formula	space group	case	theory	remark	result
Nb5CN4	R-3m	at a pressure of 3 GPa	AM05	-	density of electronic states g(E) within roughly 0.2 eV on either side of the Fermi level 0.416 states/eV per atom
HfNbN2	I41/amd	-	DFT (LDA)	-	density of electronic states g(E) within roughly 0.2 eV on either side of the Fermi level 0.440 states/eV per atom
ThRu2Ge2	I4/mmm	-	DFT-PBEsol	-	density of electronic states g(E) within roughly 0.2 eV on either side of the Fermi level 0.492 states/eV per atom
HfWN	Cm	shear strain of +2.25% between the [100] and [001] directions	r2SCAN+rVV10	-	density of electronic states g(E) within roughly 0.2 eV on either side of the Fermi level 0.309 states/eV per atom
AgAuSn	I4/mmm	-	DFT-PBEsol	-	density of electronic states g(E) within roughly 0.2 eV on either side of the Fermi level 0.349 states/eV per atom; modulus of rigidity (Hill average) 24.77 GPa; E_VRH 68.61 GPa; c11 117.8 GPa; c12 94.10 GPa; c13 84.79 GPa
VSnS4	P2/m	-0.8% strain applied along the [001] axis	PBE+D3(BJ)	-	density of electronic states g(E) within roughly 0.2 eV on either side of the Fermi level 0.440 states/eV per atom; spin polarization near the Fermi level 60.36 %; largest local magnetic moment (spin contribution) 0.805 μB; elastic strain energy 0.531 meV/atom; uniaxial stress (+ tensile, − compressive) -1.026 GPa
AuCd3	Pm-3m	+1.6% equibiaxial strain in (001)	DFT (LDA)	-	density of electronic states g(E) within roughly 0.2 eV on either side of the Fermi level 0.298 states/eV per atom
SnMoS4	Cm	+1.6% strain applied along the [010] axis	DFT (LDA)	-	density of electronic states g(E) within roughly 0.2 eV on either side of the Fermi level 0.309 states/eV per atom; elastic strain energy 1.972 meV/atom; uniaxial stress (+ tensile, − compressive) 2.103 GPa
CoAl3	P4/mmm	-	DFT-PBE	-	density of electronic states g(E) within roughly 0.2 eV on either side of the Fermi level 0.454 states/eV per atom; modulus of rigidity (Hill average) 28.16 GPa; E_VRH 77.60 GPa; c11 210.8 GPa; c12 70.87 GPa; c13 63.91 GPa
bcc cesium	-	-	DFT (r2SCAN)	-	density of electronic states g(E) within roughly 0.2 eV on either side of the Fermi level 1.168 states/eV per atom; average band velocity magnitude at E_F 6.164 10⁵ m/s
IrAu3N	Pm-3m	on the lattice of IrCu3N	DFT-PBEsol	-	density of electronic states g(E) within roughly 0.2 eV on either side of the Fermi level 0.379 states/eV per atom
BaTiGe	P4/nmm	+0.8% equibiaxial strain in (001)	DFT (r2SCAN)	-	density of electronic states g(E) within roughly 0.2 eV on either side of the Fermi level 1.196 states/eV per atom; elastic strain energy 0.890 meV/atom; mean biaxial stress (tension positive) 0.615 GPa
BaPd2PGe	P4mm	-	SCAN	-	density of electronic states g(E) within roughly 0.2 eV on either side of the Fermi level 0.341 states/eV per atom
Mo3Al5	P4/mmm	shear strain of +3% between the [110] and [001] directions	DFT (r2SCAN)	-	density of electronic states g(E) within roughly 0.2 eV on either side of the Fermi level 0.607 states/eV per atom; elastic strain energy 3.864 meV/atom; shear stress 2.716 GPa
SnGeS2Te2	Pm	-	DFT (LDA)	-	density of electronic states g(E) within roughly 0.2 eV on either side of the Fermi level 0.395 states/eV per atom
Ag3Sb	P-6m2	-1% equibiaxial strain in (0001)	DFT-PBEsol	doubtful	density of electronic states g(E) within roughly 0.2 eV on either side of the Fermi level 0.327 states/eV per atom; average band velocity magnitude at E_F 10.12 10⁵ m/s
BaZrTe6	Amm2	-3% equibiaxial strain in (001)	DFT-PBE	-	density of electronic states g(E) within roughly 0.2 eV on either side of the Fermi level 0.330 states/eV per atom
zirconium nickel tin	P-62m	at the lattice parameters of ZrNiAl	DFT-PBEsol	-	density of electronic states g(E) within roughly 0.2 eV on either side of the Fermi level 0.857 states/eV per atom
ScSbSTe2	R3m	-	PBE+D3(BJ)	doubtful	density of electronic states g(E) within roughly 0.2 eV on either side of the Fermi level 0.018 states/eV per atom
Ti2MoN3	I4/mmm	at 8 GPa	DFT-PBEsol	-	density of electronic states g(E) within roughly 0.2 eV on either side of the Fermi level 0.509 states/eV per atom
YbGeP2	P3m1	at a pressure of 1 GPa	DFT (LDA)	-	density of electronic states g(E) within roughly 0.2 eV on either side of the Fermi level 1.004 states/eV per atom; average band velocity magnitude at E_F 1.452 10⁵ m/s
AuCu3InBi	P-6m2	-	LAK	-	density of electronic states g(E) within roughly 0.2 eV on either side of the Fermi level 0.274 states/eV per atom
HfTi2N3	Immm	+2.4% strain applied along the [100] axis	rev-vdW-DF2	-	density of electronic states g(E) within roughly 0.2 eV on either side of the Fermi level 0.421 states/eV per atom
CoCu	P-6m2	-	rSCAN	-	density of electronic states g(E) within roughly 0.2 eV on either side of the Fermi level 0.525 states/eV per atom; average band velocity magnitude at E_F 5.275 10⁵ m/s; spin polarization near the Fermi level -45.05 %; largest local magnetic moment (spin contribution) 1.938 μB